{"compound": "monoclinic magnesium metagermanate (MgGeO3)", "space_group": "No. 12", "method": "rigid-ion Morse (force field)", "Debye temperature from elastic constants [K]": 582.5}
{"compound": "orthorhombic Cd4S3Te", "space_group": "No. 25", "method": "PBEsol", "Debye temperature from elastic constants [K]": 200.2}
{"compound": "CuAu-ordered GaAlAs2", "space_group": "No. 115", "method": "PET-OMat-S+D3(BJ) (machine-learned potential)", "Debye temperature from elastic constants [K]": 348.1}
{"compound": "monoclinic Sc2GeSiO7", "space_group": "No. 8", "method": "SevenNet-0+D3(BJ) (machine-learned potential)", "Debye temperature from elastic constants [K]": 561.1}
{"compound": "rhombohedral TiZrNiCoO6", "space_group": "No. 146", "method": "CHGNet 0.3.0 (machine-learned potential)", "Debye temperature from elastic constants [K]": 409.5}
{"compound": "orthorhombic Ga2In2P3As", "space_group": "No. 38", "method": "r²SCAN", "Debye temperature from elastic constants [K]": 341.5}
{"compound": "InGaAlP3", "space_group": "Imm2", "method": "SevenNet-l3i5 (machine-learned potential)", "Debye temperature from elastic constants [K]": 371.3}
{"compound": "InGaAlAs3", "space_group": "Pm", "method": "PET-OMat-S+D3(BJ) (machine-learned potential)", "Debye temperature from elastic constants [K]": 293.1}
{"compound": "monoclinic Li3Na3Cl4Br2", "space_group": "No. 12", "method": "PET-MAD-S 1.6 (machine-learned potential)", "Debye temperature from elastic constants [K]": 297.3}
{"compound": "monoclinic CaCdMgO3", "space_group": "No. 12", "method": "PBEsol", "Debye temperature from elastic constants [K]": 381.6}
{"compound": "Cu2InGaSe4", "space_group": "I-42m", "method": "r2SCAN+rVV10", "Debye temperature from elastic constants [K]": 255.2}
{"compound": "Ga2Al2AsSb3", "space_group": "Cm", "method": "PET-OMat-S (machine-learned potential)", "Debye temperature from elastic constants [K]": 275.7}
{"compound": "In2GaPAs2", "space_group": "Imm2", "method": "PBEsol", "remark": "doubtful", "Debye temperature from elastic constants [K]": 276.7}
{"compound": "Tl3AsSeS2", "space_group": "Cm", "method": "MACE-MPA-0 (machine-learned potential)", "Debye temperature from elastic constants [K]": 82.54}
{"compound": "tetragonal Ga4LiNa3S8", "space_group": "No. 81", "method": "PET-MAD-S 1.6 (machine-learned potential)", "Debye temperature from elastic constants [K]": 247.4}
{"compound": "monoclinic AlInO3", "space_group": "No. 8", "method": "SevenNet-0 (machine-learned potential)", "Debye temperature from elastic constants [K]": 379.4}
{"compound": "monoclinic KCsSe3", "space_group": "No. 8", "method": "PET-OMat-S+D3(BJ) (machine-learned potential)", "Debye temperature from elastic constants [K]": 139.6}
{"compound": "orthorhombic Ti2N2S", "space_group": "No. 36", "method": "SevenNet-0 (machine-learned potential)", "Debye temperature from elastic constants [K]": 282.7}
{"compound": "cubic TaZr3C4", "space_group": "No. 221", "method": "PBEsol", "Debye temperature from elastic constants [K]": 675.6}
{"compound": "cubic AuPtNb6", "space_group": "No. 200", "method": "PBEsol", "Debye temperature from elastic constants [K]": 354.9}
{"compound": "orthorhombic Al3In2As5", "space_group": "No. 44", "method": "PET-OMAD-S+D3(BJ) (machine-learned potential)", "Debye temperature from elastic constants [K]": 290.3}
{"compound": "monoclinic AlGa2NP2", "space_group": "No. 8", "method": "PET-MAD-S 1.6 (machine-learned potential)", "Debye temperature from elastic constants [K]": 516.6}
{"compound": "trigonal Mg3SiGe2N3P3", "space_group": "No. 157", "method": "MACE-MPA-0 (machine-learned potential)", "Debye temperature from elastic constants [K]": 468.5}
{"compound": "orthorhombic Mn4V3TiB4", "space_group": "No. 38", "method": "SevenNet-l3i5 (machine-learned potential)", "Debye temperature from elastic constants [K]": 664.8}
{"compound": "zinc-blende germanium carbide", "space_group": "No. 216", "method": "GFN1-xTB (tight binding)", "Debye temperature from elastic constants [K]": 623.0}
{"compound": "orthorhombic Ag5PS4", "space_group": "No. 36", "method": "SevenNet-0 (machine-learned potential)", "Debye temperature from elastic constants [K]": 141.3}
{"compound": "LaZn3PbSi", "space_group": "P63/mmc", "method": "PET-OMat-S (machine-learned potential)", "Debye temperature from elastic constants [K]": 148.8}
{"compound": "tetragonal CdLi4Na2Cl8", "space_group": "No. 139", "method": "PBEsol+D3(BJ)", "Debye temperature from elastic constants [K]": 330.9}
{"compound": "monoclinic Ga3In2As4Sb", "space_group": "No. 8", "method": "PET-OMat-S (machine-learned potential)", "Debye temperature from elastic constants [K]": 260.6}
{"compound": "orthorhombic Al2In2P3As", "space_group": "No. 35", "method": "PBE", "Debye temperature from elastic constants [K]": 351.6}
{"compound": "orthorhombic Mg3Se2S", "space_group": "No. 36", "method": "MACE-MPA-0 (machine-learned potential)", "Debye temperature from elastic constants [K]": 279.6}
{"compound": "monoclinic MoNbTa4C6", "space_group": "No. 8", "method": "PET-MAD-S 1.6 (machine-learned potential)", "Debye temperature from elastic constants [K]": 496.7}